Calculated properties

Q: What does r2SCAN meta-GGA give for an O atom (bonded to 3 In and 1 Zn; 2.81 Å from the defect) at an O vacancy (charge +2; the missing O was bonded to 2 In and 1 Ga; nearest metals Ga at 2.2 Å, In at 2.3 Å, In at 2.4 Å, Zn at 3.0 Å and In at 3.0 Å) in amorphous In-Ga-Zn oxide (In:Ga:Zn = 4:1:1) (remark: such values missed their lab check; a learned potential made the glass; includes a lasting rearrangement of the glass)?
A: The ¹⁷O C_Q is -2.13 MHz and the asymmetry parameter η of the electric field gradient tensor is 0.71.

Q: What does LAK on r2SCAN geometries give for an O atom (bonded to 1 In and 3 Zn at 1.98 to 2.18 Å) in In-Ga-Zn oxide (amorphous, 1:3:6 metal atomic ratio) (pristine, quenched model 8) (remark: such values missed their lab check; a learned potential made the glass)?
A: The ¹⁷O C_Q is 4.67 MHz.

Q: What does LAK on r2SCAN geometries give for an O atom (bonded to 4 In; 3.87 Å from the defect) at an O vacancy (charge +2; the missing O was bonded to 2 In, 1 Ga and 1 Zn; nearest metals In at 2.0 Å, Zn at 2.0 Å, In at 2.4 Å, Ga at 2.6 Å and Ga at 3.6 Å) in In-Ga-Zn oxide (amorphous, 2:3:1 metal atomic ratio) (remark: such values missed their lab check; a learned potential made the glass; the sign means little, as η is near 1)?
A: The ¹⁷O C_Q is -1.68 MHz.

Task: estimate the r2SCAN meta-GGA result for an O atom (bonded to 1 Ga and 3 Zn; 3.15 Å from the defect) at an O vacancy holding two H (charge +2; as one H on metal and a hydroxyl; the missing O was bonded to 1 Ga and 3 Zn; nearest metals Ga at 1.7 Å, Zn at 2.1 Å, Zn at 2.1 Å, Zn at 2.3 Å and Zn at 3.4 Å) in amorphous Ga-Zn oxide (Ga:Zn = 1:5) (remark: such values missed their lab check; a learned potential made the glass).
Answer: ¹⁷O C_Q 3.02 MHz and asymmetry parameter η of the electric field gradient tensor 0.16